Calculated properties

optB86b-vdW on r²SCAN geometries gives cadmium diffusing by the vacancy mechanism in WSi2 in I4/mmm, #139 (substitutional on the Si site, paired with a Si vacancy, chemical potentials limited by the elemental phases or spontaneous vacancy formation, competing compounds neglected) (remark: the same calculation in r2SCAN missed its lab check; may not be converged with the cell's size; diffusion in real samples may be far faster) an activation energy of diffusion with equilibrium vacancies (W-rich) of 2.26 eV and an activation energy of diffusion with equilibrium vacancies (Si-rich) of 2.73 eV.

r²SCAN+rVV10 gives the etch step F2(g) → 2 F (each on 2 Zn) (F2 breaking its F-F bond) on bare wurtzite ZnO(10-10) (1.34 nm² cell) (remark: charges from the smooth valence density) a total Bader charge of the atoms that came from the gas (with the products adsorbed) of -1.49 e.

HSE06 on r²SCAN geometries gives an O atom (bonded to 3 In at 2.11 to 2.26 Å) in amorphous In-Ga-Zn oxide (In:Ga:Zn = 10:1:1) (defect-free, quenched sample 6) (remark: such values missed their lab check; a learned potential made the glass; the sign means little, as η is near 1) a quadrupole coupling C_Q of ¹⁷O of 2.25 MHz.

optB88-vdW//rev-vdW-DF2 predicts that the reaction N2O* → N2* + O* on Ru(0001) precovered with 1.3 cod per nm² (1.59 nm² cell, cod: 1,5-cyclooctadiene) (remark: the same calculation in rev-vdW-DF2 missed its lab check on clean surfaces' barriers) has an activation barrier from the adsorbed reactant of 0.09 eV, a reverse activation barrier from the separately adsorbed products of 2.90 eV and an energy of the transition state relative to the gas-phase reactant of -1.34 eV.

r²SCAN+rVV10 predicts that an α-In2Se3-type monolayer of Ga2SSe2 (S-Ga-Se-Ga-Se from the bottom) (the polar form is the one with its fourfold metal below, uniform polarization reversal at fixed lattice, starting with the fourfold metal below and sixfold above, s is the path length over all atoms) (remark: not checked against measurements) has a height of the middle anion above the metals' mean at s = 4.3 Å of -0.35 Å.

r²SCAN+rVV10 gives the ligand transfer F* + SiCl4 → Cl* + SiFCl3, which hands Cl to a top Ga atom (originally bonded to 3 N and 3 F) on GaN(0001) with F at three quarters of a monolayer relative to the top Ga layer (1.40 nm² slab cell) (remark: not checked against measurements; other bonds change too; the polar slab has an unscreened field) a reaction energy (from the separated reactants to the separated products) of -0.83 eV, a reaction energy (from the separated reactants to the adsorbed products, before desorption) of -1.81 eV and a desorption energy of the gaseous product of 0.98 eV.

r²SCAN+rVV10 predicts that a heterostructure of monolayer HfS2 on polar monolayer CuBiP2S6 (cells: √3×√3 on 1×1, rotation: 30°, strained to fit: polar layer, its dipole: away from HfS2, its contact side: without Cu) (remark: not checked against measurements) has an interlayer binding energy of 15.85 meV/Å², an interlayer spacing between the facing atomic planes of 3.110 Å, an electrostatic potential step (vacuum above minus below) of -0.327 V and an electron transfer from the polar layer to HfS2 of 1.22 ×10¹² cm⁻².

r²SCAN on HSE06 geometries gives N on O's site next to Sr on Hf's site in HfZrO4 in Pc (polar orthorhombic phase, Hf and Zr in alternate (001) planes, charge 0, spin 1/2, on the O site with 2 Hf and 1 Zr at a mean 2.11 Å, about C1 symmetry, nucleus: Zr with 6 O at 1.99 to 2.26 Å and 1 N at 2.19 Å, 2.19 Å from the atom with the most spin) a quadrupole coupling eQVzz/h of ⁹¹Zr of -35.4 MHz and a net spin on the atom (in its Voronoi cell) of -0.011 electrons.

DFT (r2SCAN) predicts that a-InGaZnO (In:Ga:Zn = 5:1:6) with one O atom replaced by Cl (Fermi level at E_c, μ referenced to ½E[Cl2] and ½E[O2]) (remark: a learned potential made the glass; not checked against measurements; the sites that gave a value needn't be typical; some sites trap no further electrons; some of its traps are shallow in r2SCAN, and may ionise in a larger cell) has a standard deviation over sites of the formation energy (charge -1) of 0.45 eV.

PBE0-D3(BJ)/SMD//B3LYP-D4 gives the aqueous cleavage of the Ga-As bond of Ga(OH)2(H2O)-AsH2 (a cluster model of GaAs) by HF (4 further explicit waters, etchant at 1 mol/L, a path on which the metal first binds the new group) (remark: this method missed its lab check; in ωB97M-V/SMD it lies below a neighboring minimum, so is no barrier from that side; includes the metal's uptake of water; the metal may hold too few waters) a Gibbs energy of the third transition state relative to the separated reactants (Ga-As breaks, 25 °C) of 7.5 kJ/mol.

rev-vdW-DF2 with HSE06 band edges gives a phosphorus-for-oxygen substitution in orthorhombic SrBi2Ta2O9 in Cmc2_1, #36 (at the 8b position with 1 tantalum neighbors averaging 1.89 Å away, atoms exchanged with the elements in their pure form) (remark: an unsure finite-size correction; not checked against measurements) a formation energy with Fermi level in mid gap of -3.33 eV and a most stable charge with Fermi level in mid gap of 7 e.

DFT (r2SCAN) predicts that the complex formed by a sulfur-for-arsenic substitution and a nitrogen-for-arsenic substitution in cubic GaAs (charge +1, atom: S with 4 Ga at 2.46 to 2.62 Å, part of the defect) has a Bader charge of S (ground state) of -0.88 e.

RPBE on r²SCAN+rVV10 geometries predicts that a wurtzite AlN(0001) thin-film capacitor with its top and bottom Pt(111) electrodes shorted together (8 cation planes thick, fcc Pt strained to fit the film, abrupt single-domain model, with 1/3 N removed and 1/3 O added for each outermost cation at its top interface, at the top electrode) (remark: the same calculation in r2SCAN+rVV10 missed its lab check; an electrode reconstructed; includes any change in the interface's bonding) has a change in the electron barrier on polarization switching (pointing away from the electrode minus toward it) of 0.65 eV.

rev-vdW-DF2//r²SCAN+rVV10 gives the ligand transfer O* + TiF4 → O-TiF3* + F*, which hands F to a top Ga atom (originally bonded to 3 O) on pristine β-Ga2O3(010) (1.37 nm² slab cell) (remark: not checked against measurements; includes a rearrangement of the surface; other bonds change too; the surface is metastable, as it has a lower form) a reaction energy (from the separated reactants to the product, at the best site found) of -3.23 eV.

harmonic transition-state theory on RPBE//rev-vdW-DF2 gives the elementary step Al(C2H5)3* ⟶ Al(C2H5)2* + C2H5* on Al3Ti(110) (Al termination) precovered with 2.9 CH3CH(CH3)O/nm² (slab cell with a surface area of 1.4 nm²) (remark: an adsorbed state may be short-lived; the layer rearranges into a lower form than its reference; may be too fast, as any rise to the separated fragments isn't counted; the reactant is unbound in this method, so this means little) a log10 of the forward rate constant in s⁻¹ (200 °C) of 4.0, a log10 of the forward rate constant in s⁻¹ (300 °C) of 5.1 and a log10 of the forward rate constant in s⁻¹ (400 °C) of 5.9.

rev-vdW-DF2 predicts that SiH3 adsorbed on Mo(321) precovered with 7.2 Cl per nm² (1.11 nm² cell) has a net Bader charge on the adsorbate of -0.42 e, a work function change on adsorption of -0.03 eV and a highest harmonic wavenumber of the adsorbate of 2138 cm-1.